Task: estimate the PBEsol result for CsBaCO3F (P-6m2).
Answer: elastic constant C33 77.63 GPa, elastic constant C44 11.90 GPa, VRH Poisson's ratio 0.318, polycrystalline P-wave velocity 3.856 km/s, polycrystalline transverse sound velocity 1.993 km/s and elastic-constant Debye temperature T_D 247.5 K

Task: estimate the PBEsol result for LaSc5N6 (P-3m1).
Answer: elastic constant C33 407.4 GPa, elastic constant C44 132.2 GPa, VRH Poisson's ratio 0.216, polycrystalline P-wave velocity 8.465 km/s, polycrystalline transverse sound velocity 5.093 km/s and elastic-constant Debye temperature T_D 730.2 K

Q: What does r2SCAN give for Ag2 Ni1 Y3 (P4/mmm, #123)?
A: The elastic constant C33 is 115.2 GPa, the elastic constant C44 is 28.31 GPa, the VRH Poisson's ratio is 0.331, the polycrystalline P-wave velocity is 4.146 km/s, the polycrystalline transverse sound velocity is 2.083 km/s and the elastic-constant Debye temperature T_D is 247.4 K.

Q: What does PBEsol give for Ag2 In1 O4 (I4_1/a, #88)?
A: The elastic constant C33 is 206.1 GPa, the elastic constant C44 is 23.26 GPa, the VRH Poisson's ratio is 0.395, the polycrystalline P-wave velocity is 4.887 km/s, the polycrystalline transverse sound velocity is 2.034 km/s and the elastic-constant Debye temperature T_D is 300.2 K.

Task: estimate the PBEsol result for B3 N2 P1 (P3m1, #156).
Answer: elastic constant C33 668.3 GPa, elastic constant C44 179.4 GPa, VRH Poisson's ratio 0.201, H_V (empirical estimate) 28.51 GPa, polycrystalline P-wave velocity 12.34 km/s and polycrystalline transverse sound velocity 7.550 km/s

Q: What does PBEsol give for Ag1 Ga2 Li1 Se4 (I-42m, #121)?
A: The elastic constant C33 is 67.84 GPa, the elastic constant C44 is 20.29 GPa, the VRH Poisson's ratio is 0.335, the polycrystalline P-wave velocity is 3.812 km/s, the polycrystalline transverse sound velocity is 1.901 km/s and the elastic-constant Debye temperature T_D is 221.8 K.

Task: estimate the PBEsol result for HfZrWC2 (R3m).
Answer: elastic constant C33 435.1 GPa, elastic constant C44 130.7 GPa, VRH Poisson's ratio 0.268, polycrystalline P-wave velocity 5.822 km/s, polycrystalline transverse sound velocity 3.279 km/s and elastic-constant Debye temperature T_D 456.8 K

Task: estimate the PBEsol result for Cd1 Hg1 Se4 Zn2 (I-42m, #121).
Answer: elastic constant C33 76.54 GPa, elastic constant C44 28.85 GPa, highest phonon frequency at q = 0 for the cell used in the calculation 204.9 cm^-1, VRH Poisson's ratio 0.342, polycrystalline P-wave velocity 3.691 km/s and polycrystalline transverse sound velocity 1.809 km/s

Q: What does PBEsol give for Al1 Pt2 Sn1 Sr1 (I-4m2, #119)?
A: The elastic constant C33 is 148.0 GPa, the elastic constant C44 is 34.21 GPa, the direction-averaged Drude plasma frequency is 5.515 eV, the in-plane Drude plasma frequency is 6.046 eV, the ω_p ∥ c is 4.261 eV and the orientationally averaged ρλ figure of merit is 11.85 10⁻¹⁶ Ω m².

Q: What does HSE06 give for C1 Hf1 Sn1 Zr1 (P-3m1, #164)?
A: The elastic constant C33 is 263.9 GPa, the elastic constant C44 is 106.5 GPa, the VRH Poisson's ratio is 0.229, the polycrystalline P-wave velocity is 5.354 km/s, the polycrystalline transverse sound velocity is 3.173 km/s and the elastic-constant Debye temperature T_D is 402.3 K.

Task: estimate the PBEsol result for Al1 Mo1 N2 Ta2 (P4/nmm, #129).
Answer: elastic constant C33 308.4 GPa, elastic constant C44 146.9 GPa, VRH Poisson's ratio 0.249, polycrystalline P-wave velocity 6.196 km/s, polycrystalline transverse sound velocity 3.582 km/s and elastic-constant Debye temperature T_D 516.0 K

Task: estimate the PBEsol result for LaCoIrGe2 (I-4m2).
Answer: elastic constant C33 184.0 GPa, elastic constant C44 90.09 GPa, VRH Poisson's ratio 0.265, polycrystalline P-wave velocity 4.821 km/s, polycrystalline transverse sound velocity 2.726 km/s and elastic-constant Debye temperature T_D 347.6 K

Q: What does PBEsol give for Au1 C1 Mo2 (P6_3/mmc, #194)?
A: The elastic constant C33 is 357.1 GPa, the elastic constant C44 is 81.22 GPa, the VRH Poisson's ratio is 0.334, the polycrystalline P-wave velocity is 5.410 km/s, the polycrystalline transverse sound velocity is 2.703 km/s and the elastic-constant Debye temperature T_D is 377.6 K.

Q: What does PBEsol give for Ag2 Au3 Zn1 (P4/mmm, #123)?
A: The elastic constant C33 is 164.3 GPa, the elastic constant C44 is 46.19 GPa, the VRH Poisson's ratio is 0.398, the polycrystalline P-wave velocity is 3.556 km/s, the polycrystalline transverse sound velocity is 1.466 km/s and the elastic-constant Debye temperature T_D is 194.8 K.

Task: estimate the PBEsol result for Br6 Cd1 In1 Rb1 (P312, #149).
Answer: elastic constant C33 12.15 GPa, elastic constant C44 5.42 GPa, VRH Poisson's ratio 0.331, polycrystalline P-wave velocity 2.245 km/s, polycrystalline transverse sound velocity 1.129 km/s and elastic-constant Debye temperature T_D 114.1 K

Task: estimate the PBEsol result for Ga1 I4 Li3 (I4/mmm, #139).
Answer: elastic constant C33 48.19 GPa, elastic constant C44 10.19 GPa, highest phonon frequency at q = 0 for the cell used in the calculation 254.2 cm^-1, VRH Poisson's ratio 0.249, polycrystalline P-wave velocity 2.952 km/s and polycrystalline transverse sound velocity 1.706 km/s